Computed values

monoclinic Ge2 S3 Sn1 (No. 8) by DFT-PBEsol => mean distance from the S site to its 6 nearest neighbours 2.765 Å
monoclinic Co3 Ni3 S4 Sn4 (No. 8), +0.8% biaxial strain in the (001) plane by DFT (LDA) => density of states within about 0.4 eV of the Fermi level 0.650 states/eV per atom